DFT-HSE06 gives Sn3Ge3SeSTe4 [Cm] (remark: doubtful: it includes the strain energy of another functional's geometry) an E_mix (ref. Sn3Ge3Se2Te4 and Sn3Ge3S2Te4, both Cm) of 0.212 meV/atom.